formula & space group & method & formation energy from the elements [eV per atom] \\
\hline
Ca₃Ir₄Ge₄ & I-43m & r2SCAN meta-GGA & -0.7 \\